Computed values

| crystal | space group | case | method | remark | density of states within about 0.2 eV of the Fermi energy [states/eV per atom] |
|---|---|---|---|---|---|
| SnHfTe₃S | Pm, no. 6 | freestanding sheet, 2-layer stack | PBE+D3(BJ) | doubtful | 0.248 |